PET-OMat-S (machine-learned potential) run on WTa₃O₈ (P2/m, monoclinic) (remark: doubtful: it relaxed to a cell whose proportions differ from the given one's by over 8%) finished: shear modulus (Hill average) = 83.16 GPa, Young's modulus (Hill average) = 221.2 GPa, Poisson's ratio (Hill average) = 0.330, longitudinal speed of sound in a polycrystal = 5.827 km/s, transverse speed of sound in a polycrystal = 2.937 km/s, elastic Debye temperature = 425.1 K